Computed values

Task: estimate the r2SCAN result for wolframite-type MgWO4 (space group P2/c, No. 13).
Answer: r2SCAN-BTE phonon thermal conductivity at 300 K, maximised over all directions 10.28 W/(m K), Λ at κ_cum/κL = 0.5 (r2SCAN phonon BTE, 300 K) 30.2 nm, isotropic average of the lattice thermal conductivity tensor at 300 K without isotopic disorder (phonon Boltzmann equation, r2SCAN meta-GGA) 7.55 W/(m K) and r2SCAN BTE 4ph share of heat-carrying phonon scattering at T = 300 K 4 %

Task: estimate the r2SCAN result for CsNa2CuO2 (space group Pnnm, No. 58) (temperature: 300).
Answer: r2SCAN-BTE phonon thermal conductivity at 300 K, maximised over all directions 1.63 W/(m K), lowest directional κL at 300 K (r2SCAN, phonon BTE) 1.24 W/(m K), anisotropy factor κ_lat(max)/κ_lat(min) at T = 300 K from the BTE with the r2SCAN meta-GGA 1.32, isotropic average of the lattice thermal conductivity tensor at 300 K without isotopic disorder (phonon Boltzmann equation, r2SCAN meta-GGA) 1.46 W/(m K), mean fractional phonon linewidth ⟨Γ/ω⟩ at T = 300 K from r²SCAN 4.2 % and proportion of the phonon thermal conductivity due to interband tunnelling at 300 K in r2SCAN 14 %

Q: What does r2SCAN give for La2NBr2F (space group Ibam, No. 72)?
A: The r2SCAN-BTE phonon thermal conductivity at 300 K, maximised over all directions is 4.27 W/(m K), the Λ at κ_cum/κL = 0.5 (r2SCAN phonon BTE, 300 K) is 10.4 nm, the isotropic average of the lattice thermal conductivity tensor at 300 K without isotopic disorder (phonon Boltzmann equation, r2SCAN meta-GGA) is 2.54 W/(m K) and the r2SCAN BTE 4ph share of heat-carrying phonon scattering at T = 300 K is 10 %.

Task: estimate the r2SCAN result for hexagonal ErGaO3 (temperature: 300).
Answer: r2SCAN-BTE phonon thermal conductivity at 300 K, maximised over all directions 16.35 W/(m K), isotropic average of the lattice thermal conductivity tensor at 300 K without isotopic disorder (phonon Boltzmann equation, r2SCAN meta-GGA) 14.54 W/(m K), r2SCAN BTE 4ph share of heat-carrying phonon scattering at T = 300 K 4 % and Λ at κ_cum/κL = 0.5 (r2SCAN phonon BTE, 300 K) 145.1 nm